DFT results

[r2SCAN] cubic Sc₃NbCN₃ (space group No. 217): enthalpy of formation = -1.7 eV per atom